First-principles data

Task: estimate the HSEsol result for the (100) surface plane of barium arsenide Ba2As (I4/mmm) (7.4 Å film).
Answer: calculated band gap 0.00 eV

Q: What does HSE give for the (110) surface plane of cesium potassium iridium hydride Cs2KIrH6 (Fm-3m) (6.2 Å film)?
A: The calculated band gap is 2.61 eV.

Q: What does r2SCAN+D3(BJ) give for the (100) surface of AlSb (P42/mnm) (11.2 Å film)?
A: The calculated band gap is 0.56 eV.
Experiment gives bulk AlSb (zincblende, F-43m) a band gap of 1.65 eV.

Q: What does HSE give for chalcopyrite ZnSiP2 (I-42d)?
A: The calculated band gap is 2.03 eV.
When it is measured, the band gap is 2.07 eV (chalcopyrite, pseudodirect).

Task: estimate the r2SCAN+SOC result for the (110) surface of Sc4Ru3Si (P4/mmm) (6.9 Å film).
Answer: calculated band gap 0.00 eV

Task: estimate the HSE result for the calcium lanthanum thorium nitride CaLa2ThN4 (I4/mmm).
Answer: calculated band gap 1.07 eV

Task: estimate the HSE12s result for C3 Lu1 N6 Sc1 (R3).
Answer: calculated band gap 4.78 eV

Task: estimate the HISS result for the (010) surface plane of yttrium iridium germanide YIrGe (Pnma) (8.5 Å film).
Answer: calculated band gap 0.00 eV

Task: estimate the HSE result for ordered AlSb0.25P0.75 (P-43m).
Answer: calculated band gap 1.20 eV

Q: What does PBEsol+DMFT give for a film with its surfaces parallel to the (100) planes of Y2Ni2Sn intermetallic (about 7 Å thick (on the ordered crystal's own axes), with Ir for the outermost Ni)?
A: The calculated band gap is 0.00 eV.

Q: What does HSE give for the (010) surface of monoclinic ScOF (P21/c) (10.2 Å film)?
A: The calculated band gap is 3.51 eV.

Task: estimate the MVS result for a nanosheet of Nb1 Rh1 Se2 Te2 (Pm) (1 layer) (remark: doubtful: the gap is so narrow that the bands may be crossed or inverted).
Answer: calculated band gap 0.06 eV

Q: What does HSE give for the (010) surface plane of W3Mo2Ni intermetallic (Amm2) (4.8 Å film)?
A: The calculated band gap is 0.00 eV.

Task: estimate the r2SCAN+SOC result for In5NAs3Sb (R3m).
Answer: calculated band gap 0.00 eV

Task: estimate the HSE12s result for the (010) surface plane of indium zirconium fluoride In2ZrF6 (C2/m) (7.7 Å film).
Answer: calculated band gap 4.12 eV

Task: estimate the HSE result for the sodium gallium fluoride Na2GaF5 (C2/m).
Answer: calculated band gap 7.74 eV

Task: estimate the DFT-LDA result for the (010) surface plane of TaSn2 intermetallic (Fddd) (4.9 Å film).
Answer: calculated band gap 0.00 eV

Q: What does GGA-PBEsol give for the (100) surface of Ba2InTe4 (P21/m) (7.8 Å film)?
A: The calculated band gap is 0.00 eV.

Q: What does HSEsol give for the (10-11) surface of Ge5Si (P-62m) (8.8 Å film, hydrogen-capped)?
A: The calculated band gap is 1.94 eV.

Q: What does PBEsol+D3(BJ) give for S2 Si1 (P21/c)?
A: The calculated band gap is 2.95 eV.

Task: estimate the GGA-PBEsol result for the (100) surface of FeB (Cmcm) (8.5 Å film).
Answer: calculated band gap 0.00 eV
Experimentally, bulk FeB (Pnma) has a band gap of 0 eV (a metal, no gap).

Q: What does GGA-PBEsol give for the (110) surface of Hf2ZnIn (P4/mmm) (4.3 Å film)?
A: The calculated band gap is 0.00 eV.

Q: What does HSE give for F4 Nb1 O1 Tl1 (C2)?
A: The calculated band gap is 4.96 eV.

Task: estimate the BEEF-vdW result for the L10 VRh(110) surface (15.3 Å film).
Answer: calculated band gap 0.00 eV

Task: estimate the r2SCAN+D4 result for the CaC2-type CeC2(110) surface (15.7 Å film).
Answer: calculated band gap 0.00 eV
In the lab, bulk CeC2 (CaC2 type, I4/mmm) shows a band gap of 0 eV (metallic, no gap).

Task: estimate the HSE result for Zr3TiNi4In2Sb2 (C2).
Answer: calculated band gap 0.56 eV

Q: What does HISS+SOC give for BaMgAuGa2 intermetallic (Imm2)?
A: The calculated band gap is 0.00 eV.

Task: estimate the r²SCAN result for Rh6NiAl5 intermetallic (Cmmm).
Answer: calculated band gap 0.00 eV

Q: What does HSE give for the (100) surface of La3Fe2N3P2 (I4/mmm) (7.5 Å film)?
A: The calculated band gap is 0.00 eV.

Task: estimate the r²SCAN result for Ca6AgGa5 intermetallic (Cmmm).
Answer: calculated band gap 0.00 eV

Q: What does HSE12s give for the Mg2 O8 P2 Sr1(10-11) surface (P-3) (7.8 Å film)?
A: The calculated band gap is 6.25 eV.

Q: What does HLE17 give for the (100) surface of Pd5Ni2 (I4/mmm) (6.7 Å film)?
A: The calculated band gap is 0.00 eV.